Calculated properties

aqueous species WO3(C6H4NO2)(OH)²⁻, octahedral, singlet, ligand bound by 1 carboxyl O and 1 ring N; ligand, in any protonation state: picolinate / B3LYP-D4/C-PCM with 12 explicit outer waters / average distance from tungsten to the coordinated carboxyl oxygen 2.201 Å / average W–N(ring) bond length 2.369 Å / average W–O(oxo) bond length 1.792 Å / ⟨r(W–OOH)⟩ 2.036 Å / number of H-bonds donated to outer-shell waters 1 / number of HOH···solute hydrogen bonds from the outer waters 9